{"formula": "Ta2W3Si10", "sg": "C2/m", "xc": "r2SCAN meta-GGA", "density [g/cm³]": 9.56, "energy relative to the most stable decomposition products [meV per atom]": 32, "cohesive energy per atom [eV per atom]": 6.11, "Fermi-level density of states [per eV per atom]": 0.22}